First-principles data

lithium aluminum disulfide in P-4m2; r2SCAN; energy of formation -1.5 eV/atom
SnMnRb2S4 in I-42m; r2SCAN+rVV10; largest spin moment on one atom 4.442 μB
Al4SnSiSe2 in I-4; PET-OMat-S (machine-learned potential); transverse speed of sound in a polycrystal 2.942 km/s; elastic Debye temperature 329.5 K
Rh5Sb3 in Cmmm; rev-vdW-DF2 (remark: doubtful: it includes the strain energy of another functional's geometry); energy of formation -0.2 eV/atom